[r²SCAN] amorphous In-Ga-Zn oxide (In:Ga:Zn = 1:3:6), 7 In atoms, defect-free, quenched sample 1 (remark: not checked against measurements; a learned potential made the glass): standard deviation over atoms of the initial-state In 1s shift = 0.27 eV, lowest initial-state In 1s binding-energy shift (relative to their mean) = -0.34 eV, highest initial-state In 1s binding-energy shift (relative to their mean) = 0.46 eV